Calculations on the reaction Rh(C2H4)2(acac)* → Rh(C2H4)2* + acac* on Rh(111) precovered with 15.9 Zn per nm² (1.57 nm² cell, acac: acetylacetonate) with optB88-vdW//rev-vdW-DF2 (remark: the same calculation in rev-vdW-DF2 missed its lab check on clean surfaces' barriers; DFT didn't follow the whole path) yield an intrinsic activation energy of the surface step, from the adsorbed reactant of 0.70 eV and a transition-state energy relative to the gas-phase reactant of -0.32 eV.
Calculations on the fragmentation of adsorbed Al(C2H5)3Cl into Al(C2H5)2Cl and C2H5 adspecies on Al-terminated NiAl(100) with r2SCAN+rVV10//rev-vdW-DF2 (remark: the same calculation in rev-vdW-DF2 missed its lab check) yield an intrinsic activation energy of the surface step, from the adsorbed reactant of 0.43 eV.